Computed values

With RPBE, we obtain for the (011) facet of orthorhombic Pd$_{6}$La$_{2}$Si in Immm, orthorhombic a ΔE$_{ads}$ of undissociated CO$_{2}$ at the RPBE level of -0.50 eV. Calculations on the (112) facet of tetragonal In$_{2}$PtPdBa in P4/nmm, tetragonal with RPBE yield a ΔE$_{ads}$ of undissociated CO$_{2}$ at the RPBE level of -0.37 eV.